Q: What does r²SCAN molecular dynamics give for one impact of a neutral 25 eV Ar atom on Si(111):H (1 H on each outermost Si) (impinging normally, impact parameters 1.72 Å (H, 1.5 Å above the top) and 1.72 Å (Si, at the top), slab 0 K) (remark: not checked against measurements; a longer run might end differently; one trajectory, not a mean)?
A: The relaxed argon depth below the host's highest atom, negative above it, for the atom that stays is 3.9 angstrom, the distance from the Ar that stays to the nearest Si atom (after relaxing) is 2.55 Å, the number of slab bonds broken and not re-formed between the remaining atoms after relaxation is 1 and the number of new slab bonds among the atoms that stay, after relaxing is 2.